Ta₅₄Ti₃₆N₁₀ as a non-crystalline solid (melt-quench model) was studied in PBEsol (remark: a learned potential made the glass), where its shortest N–N distance equals 2.65 Å, its shortest N–Ti nearest-neighbor distance equals 1.97 Å, its shortest N–Ta nearest-neighbor distance equals 2.04 Å, its shortest Ti–Ti distance equals 2.43 Å, its shortest Ti–Ta nearest-neighbor distance equals 2.46 Å and its shortest Ta–Ta distance equals 2.55 Å.
Ir₅₄Ta₃₆N₁₀ as a non-crystalline solid (melt-quench model) was studied in PBEsol (remark: a learned potential made the glass), where its shortest N–N distance equals 2.44 Å, its shortest N–Ta nearest-neighbor distance equals 1.97 Å, its shortest N–Ir nearest-neighbor distance equals 1.97 Å, its shortest Ta–Ta distance equals 2.85 Å, its shortest Ta–Ir nearest-neighbor distance equals 2.42 Å and its shortest Ir–Ir distance equals 2.42 Å.